First-principles data

r2SCAN gives a Ga atom (with a share of the trapped electrons; neighbours O at 1.82, 1.85 and 1.89 Å; nearest metal In at 2.89 Å; 1.63 Å from the defect) at an O vacancy (charge 0; the missing O was bonded to 2 In and 1 Ga; nearest metals Ga at 1.6 Å, In at 1.7 Å, In at 2.2 Å, Zn at 3.8 Å and In at 3.9 Å) in amorphous 2:1:1 indium-gallium-zinc oxide (remark: such values missed their lab check; a learned potential made the glass) a C_Q(⁷¹Ga) of 16.3 MHz and a quadrupolar asymmetry parameter η_Q of 0.67. ωB97M-V//ωB97X-D3(BJ) gives gaseous GaH(NMe2) (name: (dimethylamido)hydridogallium) (remark: not checked against measurements) a VIE of 7.74 eV, an adiabatic ionisation energy of 6.53 eV, an electron affinity at the fixed neutral geometry of 0.83 eV, an electron affinity (adiabatic) of 1.36 eV and an anion VDE of 1.70 eV. r2SCAN predicts that a vacancy–N defect pair (Vac_O–N_O) in monoclinic gallia (charge -1, on the O site with 3 Ga at 1.84 to 1.94 Å and the O site with 4 Ga at 1.87 to 2.07 Å, atom: Ga with 4 O at 1.92 to 2.12 Å and 1 N at 1.94 Å, 1.9 Å from the defect) has a QTAIM atomic charge of Ga in the ground state of 1.82 e and a Δq_Bader(Ga) relative to the pristine bulk of -0.18 e. HSE06 gives an adsorbed F adatom on a free-standing single puckered layer of GeS (remark: such values missed their lab check) a charge-state transition level (+/−) referenced to the VBM of 1.12 eV, a charge-state transition level (+/−) under the CBM of 1.34 eV and an ε(+1/-1) vs. vacuum of -4.47 eV. rev-vdW-DF2 on r2SCAN+rVV10 geometries predicts that the reaction P-O + H2 → P-H + H-O of one molecule with one P-O bond in borophosphosilicate glass with three B and two P to 14 Si (modelled as Si28B6P4O75) (at one 1.58 Å bond picked for a low transition state, with the attacked P bonded to 4 O, and the leaving O to 1 P and 1 Si at an angle of 122° to the bond) (remark: the same calculation in r2SCAN+rVV10 missed its lab check on reaction energies; the glass is a bond-switching model; includes a settling of the glass itself) has a reaction energy relative to the gas-phase molecule and the pristine glass (negative = exothermic) of 0.09 eV. PBEsol gives the band of the Hf-O stretch of O bonded to Hf and Si (mixed with the skeletal bend at Si bonded to three C and O; one mode per cell) at the reacting site after the step O-H* + SiMe3Cl → O-SiMe3* + HCl on hydroxylated monoclinic HfO2(-111), with 2.3 terminal OH and 2.3 bridging OH per nm² (1.3 nm² cell) (remark: not checked against measurements; the product may have lower forms; less sure, as it couples to atoms that were held; rough, from few k-points) a per-cell infrared absorption intensity summed over x and y in the surface plane of 57 km/mol. rev-vdW-DF2 predicts that the reaction star-C4* → CCC* + C* on Ni-terminated δ-Ni2Si(100) (axes b < a < c) (star-C4: three bare carbon atoms around a fourth) (remark: this method missed its lab check; the surface itself rearranges) has an energy barrier for the surface reaction from the adsorbed initial state of 0.84 eV. ωB97M-V//PBE0-D3(BJ) gives the gas-phase reaction AlCpCl2 → AlCl2 + Cp (remark: not checked against measurements) a Δ_rH(298 K) of 347.5 kJ/mol. r2SCAN gives an O vacancy with added N near the interface of amorphous Al2O3 on amorphous In3GaZn2O8 (0.6 Å into the amorphous In3GaZn2O8 from interface 2) (remark: one site in one model; shallow levels aren't counted; includes a wider rearrangement of the stack) a stable charge state at the a-In₃GaZn₂O₈ VBM of 3 e and a most stable charge state when E_F lies at the CBM of a-In₃GaZn₂O₈ of -1 e. HSE06 predicts that Ge on In's site next to N on O's site in bixbyite In2O3 in Ia-3 (charge +1, spin 1/2, on the In site with 6 O at a mean 2.18 Å, about C1 symmetry, nucleus: O with 1 Ge at 1.98 Å and 3 In at 2.26 to 2.29 Å, 2.64 Å from the atom with the most spin) (remark: this charge is never the stable one) has a smallest-magnitude principal value of the ¹⁷O hyperfine tensor of -6.40 MHz, an intermediate-magnitude principal value of the ¹⁷O hyperfine tensor of -6.80 MHz, a principal component of A(¹⁷O) with the largest absolute value of -43.3 MHz and a core correction A_1c to the ¹⁷O Fermi-contact hyperfine coupling of 10.1 MHz. r2SCAN+rVV10 predicts that the reaction Cl* + H* → HCl(g) (recombinative desorption) at the two atoms of one dimer (Ge-Cl and Ge-H) on otherwise H-terminated Ge(001)-2×1 with −3.0% in-plane strain (2.41 nm² cell) has a zero-point energy correction to the activation energy of -0.07 eV and a change in zero-point energy on reaction to the separated products of -0.06 eV. RPBE//r2SCAN+rVV10 gives the reaction HF(g) → HF(surface, split or whole) on ZnO (0001) facet (wurtzite, fluorinated, bridging F density 5.6 nm⁻²) after an areal HF uptake of 3.7 nm⁻² (1.08 nm² cell) (remark: not checked against measurements; a rebuilt layer, which a real surface needn't reach; the polar slab has an unscreened field) an average reaction energy from zero to this coverage of -0.99 eV and a mean energy change of the reaction on going from 1.9 nm⁻² to this coverage of -0.89 eV. PBEsol on r2SCAN geometries predicts that In on Ru's site at the coherent twin boundary on (111) in Ru in Fm-3m (remark: not checked against measurements; the reference site may not be converged) has an E_seg at the site nearest the fault plane, negative for binding of 0.381 eV and a segregation energy at the lowest-energy site near the fault (negative = bound) of -0.074 eV. r2SCAN gives a Zn atom (bonded to 4 O; 3.77 Å from the defect) at interstitial H (charge -1; as a hydroxyl; nearest metals Ga at 2.4 Å, In at 2.6 Å, In at 2.6 Å, Zn at 3.0 Å and Ga at 3.2 Å) in InGaZnO₄ (amorphous, quench rate = 270 K/ps) (remark: such values missed their lab check; a learned potential made the glass; it may ionize in a larger cell; metals trap two of the electrons, and in HSE06 such forms are almost never as stable as charge +1; includes a lasting rearrangement of the glass) a nuclear quadrupole coupling constant C_Q of ⁶⁷Zn of 18.3 MHz and a quadrupolar asymmetry parameter η_Q of 0.47. ωB97M-V/SMD//B3LYP-D4 predicts that the aqueous cleavage of the Si-N bond of Si(NH2)3-N(SiH3)2 (a cluster model of silicon nitride) by acetic acid (3 further explicit waters, etchant at 1 mol/L, associative path) (remark: this method missed its lab check; probably overstates the barrier, as another protonated group would leave first; ωB97M-V's Si-N barriers are far below those from measured etch rates) has a ΔG‡(25 °C, largest rise from reactants or any earlier minimum) of 104.2 kJ/mol, a log₁₀(k_TST/s⁻¹) per bond (25 °C, [etchant] = 1 M) of -5.5 and a log k_2 (Eyring, per bond, k_2 in M⁻¹ s⁻¹, 25 °C, infinite dilution) of 2.1. HSE06 on r2SCAN geometries predicts that an In atom (neighbours O at 2.12, 2.18, 2.19, 2.19 and 2.44 Å; H at 1.78 Å; nearest metal Ga at 3.19 Å; 1.78 Å from the defect) at interstitial H (charge -1; as H on metal; nearest metals In at 1.8 Å, In at 2.0 Å, Ga at 3.2 Å, In at 3.3 Å and Zn at 3.5 Å) in amorphous 10:1:1 indium-gallium-zinc oxide (remark: such values missed their lab check, which had only other elements; a learned potential made the glass; usually not the lowest form at this charge) has a ¹¹⁵In quadrupolar coupling constant C_Q of -229 MHz and a quadrupolar asymmetry parameter η_Q of 0.67.